Simulation summary

Calculations on an O atom (bonded to 2 In and 2 Zn at 1.97 to 2.17 Å) in amorphous indium gallium zinc oxide with an atomic ratio of In:Ga:Zn = 1:1:2 (no defects, quench #7) with r2SCAN with semicore states (remark: such values missed their lab check; a learned potential made the glass; the sign means little, as η is near 1) yield a ¹⁷O NMR quadrupolar coupling parameter C_Q of -1.55 MHz.